Calculated properties

1. ferroelectric orthorhombic ZrO2 (space group Pca21) with 1.56% of the anion sites occupied by N and 1.56% by F, zero stress, Zr32O62NF supercell, homogeneous switching via Pbcm with O atoms crossing the cation planes: HSE06 on r2SCAN+rVV10 geometries theoretical electronic band gap (at the transition state) 5.08 eV
2. CaF2 in Fm-3m, Y on Ca's site, net spin 1 μB at charge 0 and 0 μB at charge -1, in a metastable form at charge -1: DFT-r2SCAN (remark: one charge is never the lowest (negative U); one charge would lose its carrier to a band; this method missed its lab check) ε(0/−1) − E_v 8.36 eV, E_c − ε(0/−1) -0.33 eV
3. polar o-phase (Pca21) Hf0.5Zr0.5O2 (001) layer between two grounded Si-terminated CoSi2 (001) contacts, 8 cation planes thick, ordered alloy, fluorite-type CoSi2 strained to fit the film, abrupt single-domain model, polarization counted from cubic fluorite, with 1/2 O removed and 1/2 F added for each outermost cation at its top interface, polarized toward the top interface: TASK on r2SCAN+rVV10 geometries (remark: the same calculation in HSE06 missed its lab check; the electrode is strained by up to 5.1%) n-type SBH (polarization away from the interface) 1.97 eV, electron Schottky barrier height with polarization pointing toward the interface 2.28 eV, p-type Schottky barrier with polarisation pointing away from the interface 3.35 eV, hole Schottky barrier height with polarization pointing toward the interface 3.05 eV
4. silicon, pair made of a chromium interstitial and a substitutional gallium dopant (Cr(i)–Ga(Si)), N↑ − N↓ equivalent to 4 μB at q = +1 and 5 μB at q = 0: r2SCAN + one-dimensional multiphonon theory with HSE06 coupling (remark: from an extrapolated curve; other routes probably dominate; such values missed their lab check badly, and real capture can be far faster) direct non-radiative multiphonon capture cross-section for holes at 300 K, defect initially in charge state 0 4.1e-15 cm²
5. β-phase Si3N4 (0001) surface with areal densities of 6.0 NH2/nm² and 6.0 NH/nm², band of the N-H stretch of weakly hydrogen-bonded NH bonded to two Si (mixed with the antisymmetric N-H stretch of weakly hydrogen-bonded NH2 bonded to Hf and Si; one mode per cell) at the reacting site after the step N-H* + Hf(NMe2)4 → N-Hf(NMe2)3* + HNMe2, lateral cell size 1.5 nm²: r2SCAN+rVV10 (remark: the product may have lower forms) average bond length for the stretching mode 1.012 Å, longitudinal Cartesian force constant between the bonded atoms 41.2 eV/Å², proportion of the band due to the named motion 80 %, hydrogen-to-nitrogen distance in the hydrogen bond 2.23 Å
6. breaking of the Zr-O bond of Zr(OSiH3)2(OH)-OSiH3 by water in aqueous solution (a model cluster for zirconium silicate), hydrolyzed in pure water, 3 more waters included explicitly: PBE0-D3(BJ)/SMD//B3LYP-D4 (remark: this method missed its lab check; includes the metal's uptake of water; the metal may hold too few waters; forms with a further bridge, which can be much lower, were left out) Gibbs free energy of the reactant complex relative to the separated reactants at 25 °C -15.5 kJ mol⁻¹, relative Gibbs free energy of the Zr–O cleavage TS at 25 °C (separated reactants = 0) 26.7 kJ mol⁻¹, G_rel of the product complex (25 °C, reference: infinitely separated reactants) 2.0 kJ mol⁻¹
7. gaseous MoCl4(NH2), name: amidotetrachloromolybdenum: binary-encounter-Bethe (BEB) theory on Hartree-Fock orbitals with an ωB97M-V threshold (remark: not checked against measurements; its ionization threshold is unsure) electron-impact ionisation rate coefficient for Maxwellian electrons at kT = 2 eV 2.8e-16 m³/s, electron-impact ionisation rate coefficient for Maxwellian electrons at kT = 3 eV 2.8e-15 m³/s
8. β-gallium(III) oxide in C2/m, carbon replacing oxygen (C(O)), charge -1, spin 1/2, on the O site with 3 Ga at a mean 1.87 Å, about Cs symmetry, nucleus: Ga with 1 C at 1.90 Å and 5 O at 1.97 to 2.24 Å, 1.9 Å from the atom with the most spin: DFT-HSE06 (remark: the isotropic part lacks core polarization) smallest-magnitude principal value of the ⁶⁹Ga hyperfine tensor -207 MHz, middle principal value of A(⁶⁹Ga) by magnitude -226 MHz, principal value of A(⁶⁹Ga) with the greatest magnitude -227 MHz
9. atomic P on the FM Ni(111) surface, phosphorus coverage of 2.1 nm⁻², most stable position: rev-vdW-DF2 (remark: this method missed its lab check on pure metals) phosphorus adsorption energy ΔE_ads referenced to PH3(g) − 3/2 H2(g) (negative values are exothermic) -1.68 eV
10. N replacing O near the interface of an amorphous SiO2 layer on amorphous InGaZnO4, site with 1 Ga, 1 In and 2 Zn neighbors in amorphous InGaZnO4, 3.0 Å away from interface 1: DFT-HSE06 (remark: one site in one model; the glass itself may hold the carrier; includes a wider rearrangement of the stack; not converged with the cell's size; an unsure charge correction; this method missed its lab check; includes rebonding) offset ΔQ of the potential energy minima in the configuration coordinate diagram, +5/-1 49.0 amu^½ Å
11. In(OH)2(H2O)-NHIn(OH)2(H2O) dissolved in water, prior to attack on the bond marked by the dash: ωB97M-V/SMD//B3LYP-D4 Wiberg bond index of the In–N bond to the leaving group 0.46, IAO net charge q(In) of the central atom 1.61 e, IAO charge on the leaving N -1.01 e, E_HOMO -10.499 eV, orbital energy of the possibly diffuse LUMO -0.056 eV
12. bare iridium (111) substrate, band of the in-plane vibration of H bonded to three Ir (the lower in wavenumber of 2 such; one mode per cell) at the reacting site before the step SiH3* → SiH2* + H* (earlier: SiH4 dissociates at its bond to H), lateral cell size 1.0 nm²: rev-vdW-DF2 (remark: such values missed their lab check in r2SCAN+rVV10; one H had left the Si atom beforehand, which the equation doesn't show) harmonic frequency 395 cm-1
13. gaseous CoCp(vtms)⁻, doublet, anion of: (cyclopentadienyl)(vinyltrimethylsilane)cobalt: ωB97X-D3(BJ) Co partial atomic charge (Hirshfeld) 0.02 e, Hirshfeld fragment charge of Cp -0.47 e, Hirshfeld charge on the vinyltrimethylsilane ligand -0.56 e, Hirshfeld atomic spin population of cobalt 1.12, Hirshfeld spin density on the cyclopentadienyl ligand 0.04, Hirshfeld spin population on the vinyltrimethylsilane ligand -0.16
14. aqueous oxidation of the Si-P bond of SiH2(OH)-PH2 (a cluster model of phosphorus-doped silicon) by H2O2 with HCl, 3 extra explicit H2O, preassociated etchant at 1 mol/L, multistep oxidation: PBE0-D3(BJ)/SMD//B3LYP-D4 (remark: this method missed its lab check; the change with temperature is unreliable) log10(k_Eyring/s⁻¹) per bond at 80 °C with 1 mol/L pre-associated etchant -0.7
15. an S vacancy near the interface of amorphous HfO2 on monolayer MoS2, 1.5 Å into the monolayer MoS2 from interface 1, at a site bonded to 3 Mo: r2SCAN+rVV10 (remark: one site in one model; one charge is only metastable; a nearby site is lower; a lower state of another sort isn't counted; a broken-symmetry spin state; the same calculation in HSE06 missed its lab check) defect level (-1/-2) above the valence band edge of monolayer MoS2 1.82 eV
16. amorphous In-Ga-Zn-O (In:Ga:Zn = 2:1:3), O atom (bonded to 1 In and 3 Zn at 1.94 to 2.19 Å), defect-free, melt-quenched sample 6: DFT-r2SCAN (remark: such values missed their lab check; a learned potential made the glass) ¹⁷O QCC (C_Q) 1.20 MHz, EFG tensor asymmetry 0.46
17. gaseous NMe2Pr, name: N,N-dimethylpropylamine: binary-encounter-Bethe (BEB) theory on G0W0 levels//ωB97X-D3(BJ) (remark: not checked against measurements) total electron impact ionisation cross-section at 70 eV 17.5 Å², total electron impact ionisation cross-section at 100 eV 17.0 Å², total electron impact ionisation cross-section at 200 eV 13.4 Å², total electron impact ionisation cross-section at 500 eV 7.84 Å², total electron impact ionisation cross-section at 1000 eV 4.74 Å²
18. amorphous In-Zn oxide (In:Zn = 1:3), Zn atom (with a share of the trapped electrons; neighbours O at 1.96, 2.06 and 2.08 Å; nearest metal Zn at 2.62 Å; 1.84 Å from the defect) at an O vacancy holding one H (charge -1; as H on metal; the missing O was bonded to 1 In and 3 Zn; nearest metals In at 1.5 Å, Zn at 1.8 Å, Zn at 1.9 Å, Zn at 2.2 Å and In at 3.3 Å): DFT-r2SCAN (remark: not checked against measurements; a learned potential made the glass; it may ionize in a larger cell; metals trap two of the electrons, and in HSE06 such forms are almost never as stable as charge +1; without the cell's charged background, about 0.2 eV higher per unit of positive charge; with the core hole its sign may differ) initial-state Zn 1s core-level shift (CLS) from the mean Zn binding energy in the defect-free film 0.83 eV, initial-state contribution to the Zn 1s binding energy shift, referenced to the same atom with no defect present 0.75 eV
19. elementary step Si2H6* → SiH3SiH2* + H* on CoSi(100) (Co/Si termination, Cl precoverage 8.5 nm⁻²), simulation cell of 1.17 nm² in the surface plane: optB88-vdW//rev-vdW-DF2 (remark: the same calculation in rev-vdW-DF2 missed its lab check on clean surfaces' barriers; the surface itself rearranges; it may split as it lands; the layer rearranges into a higher form than its reference, and a lower one may exist) E_a from the adsorbed reactant 1.62 eV
20. amorphous In-Ga-Zn-O (In:Ga:Zn = 1:4:1), O atom (neighbours Ga at 1.78 Å (which has 4 O), Zn at 1.91 Å (5 O), Zn at 2.02 Å (5 O)), undefected host, quenched structure no. 5, broadening width 1 eV, energies corrected to reproduce the experimental peak in ZnO: r2SCAN with a full core hole (remark: such values missed their lab check; a learned potential made the glass) O K-edge onset energy (σ = 0.25 Mb) 532.05 eV, centroid energy of the O K-edge absorption spectrum between 528 and 548 eV 538.84 eV, energy position of peak 1 of 4 in the O K-edge X-ray absorption near-edge structure 534.8 eV, O K-edge XAS peak position (peak 2 of 4) 540.9 eV, photon energy at the 3rd of 4 O K-edge absorption maxima 544.3 eV, 4th peak energy in O K-XANES (of 4 peaks) 547.2 eV
21. aluminum nitride, pair made of yttrium replacing aluminum and scandium replacing aluminum (Y(Al)–Sc(Al)), minimum-energy configuration at every charge state: DFT-HSE06 (remark: the pair may not be bound; a charge isn't stable at this strain; not checked against measurements) formation energy at +2% (001) biaxial strain relative to the unstrained crystal, charge state +1, Fermi level at the valence band maximum -800 meV
22. amorphous In-Ga-Zn oxide (In:Ga:Zn = 2:3:1), Ga atom (neighbours O at 1.87, 1.88, 1.94 and 2.08 Å; H at 1.71 Å; nearest metal Zn at 2.90 Å; 1.71 Å from the defect) at an O vacancy holding one H (charge -1; as H on metal; the missing O was bonded to 1 In and 2 Ga; nearest metals In at 1.8 Å, Ga at 1.8 Å, Ga at 2.4 Å, Zn at 2.8 Å and In at 2.9 Å): r2SCAN ΔSCF (remark: not checked against measurements; a learned potential made the glass; metals trap two of the electrons, and in HSE06 such forms are almost never as stable as charge +1; without the cell's charged background, about 0.2 eV higher per unit of positive charge) XPS chemical shift ΔE_b of the Ga 2p level relative to its mean in the defect-free film -0.37 eV
23. perovskite SrHfO3 with 1 La for Sr and 1 Li for Sr in 8 formula units, lowest arrangement found, stress-free, space group Pm, pseudocubic axes a ≤ b ≤ c: PBEsol on r2SCAN+rVV10 geometries (remark: not checked against measurements) ⟨Z*_aa⟩ of Li 1.25 e, ⟨Z*_bb⟩ of Li 1.07 e, avg. Li Born effective charge (BEC, cc component) 1.18 e, ⟨Z*_aa⟩ of Hf 5.69 e, ⟨Z*_bb⟩ of Hf 5.59 e, avg. Hf Born effective charge (BEC, cc component) 5.66 e
24. Si adatom on bare WC(0001), W-terminated: r2SCAN+rVV10 minimum adatom–W distance at the TS of the lowest-barrier hop 2.44 Å, saddle-point height over the outermost atom of the clean surface, lowest-energy hopping path 1.98 Å, Bader partial charge at the lowest-barrier hop's transition state -0.35 e, magnitude of the Hirshfeld atomic spin population N↑ − N↓ of the adatom at the easiest hop's saddle point 0.21 μB
25. indium arsenide, bismuth replacing arsenic (Bi(As)), BTE-RTA at 300 K, neutral defect density of 1e20 cm^-3: PBEsol (partly with r2SCAN force constants) + T-matrix and Boltzmann transport (remark: the same calculation in r2SCAN missed its lab check; the host's gap nearly or wholly closes in this functional) frequency below which phonons contribute 50% of κ_L 0.88 THz, MFP below which phonons contribute 50% of the lattice thermal conductivity 200 nm
26. loss of the cyclic C(CH2)CHCHCHCH ligand from adsorbed Pt(cyclo-C(CH2)CHCHCHCH) to the Pt(111) surface, leaving Pt*: harmonic transition-state theory on rev-vdW-DF2 (remark: this method missed its lab check on barriers) log10 of the reverse reaction rate per site in s⁻¹ at unit coverages and 300 °C 8.5
27. Si2N2O in Cmc21, Cr on Si's site, net spin 1 μB at charge +1 and 2 μB at charge 0: HISS + one-dimensional multiphonon theory with HSE06 coupling (remark: such values missed their lab check badly, and real capture can be far faster) direct non-radiative multiphonon capture cross-section for holes at 300 K, defect initially in charge state 0 2e-16 cm²
28. 4H-SiC in P63mc, Mg on Si's site next to Si on C's site, on the quasi-cubic site of C and the quasi-cubic site of Si, net spin 0 μB at charge 0 and 1 μB at charge -1: HISS generalized coordinate change ΔQ, charge states 0/-1 1.20 amu^½ Å, largest shift in atomic position between the relaxed 0 and -1 charge states 0.16 Å
29. gaseous NbCl5(NH3), name: amminepentachloroniobium: binary-encounter-Bethe (BEB) theory on G0W0 levels//ωB97X-D3(BJ) (remark: not checked against measurements) electron-impact ionisation rate coefficient for Maxwellian electrons at kT = 2 eV 5.3e-16 m³/s, electron-impact ionisation rate coefficient for Maxwellian electrons at kT = 3 eV 5e-15 m³/s, electron-impact ionisation rate coefficient for Maxwellian electrons at kT = 5 eV 3.5e-14 m³/s, electron-impact ionisation rate coefficient for Maxwellian electrons at kT = 10 eV 1.8e-13 m³/s
30. In-Ga-O in the amorphous phase (In:Ga at. ratio 1:5), O atom (bonded to 1 In and 2 Ga; 3.85 Å from the defect) at an O vacancy (charge +2; the missing O was bonded to 1 In and 2 Ga; nearest metals Ga at 2.1 Å, Ga at 2.4 Å, In at 2.5 Å, Ga at 3.6 Å and Ga at 3.6 Å): DFT-r2SCAN (remark: not checked against measurements; a learned potential made the glass; includes a lasting rearrangement of the glass; without the cell's charged background, about 0.2 eV higher per unit of positive charge; with the core hole its sign may differ) initial-state O 1s core-level shift (CLS) from the mean O binding energy in the defect-free film -0.28 eV, initial-state contribution to the O 1s binding energy shift, referenced to the same atom with no defect present -0.10 eV
31. hydroxylated (001) face of monoclinic-phase HfO2 with bridge-bonded OH at an areal density of 7.6 nm⁻², band of the Hf-Cl stretch of Cl bonded to two Hf (one mode per cell) at the reacting site after the step O-H* + HfCl4 → O-HfCl3* + HCl, lateral cell size 1.1 nm²: DFT-PBEsol (remark: the product may have lower forms) average bond length for the stretching mode 2.428 Å
32. carbon in Fd-3m, pair made of a substitutional tin dopant and a substitutional beryllium dopant (Sn(C)–Be(C)), charge +1, spin 1/2, about Cs symmetry, nucleus: C with 3 C at 1.50 to 1.52 Å and 1 Sn at 2.00 Å, with the most spin, mean of 2 alike: r2SCAN on HSE06 geometries ∫(ρ↑ − ρ↓) dV over the atom's Voronoi cell 0.161 electrons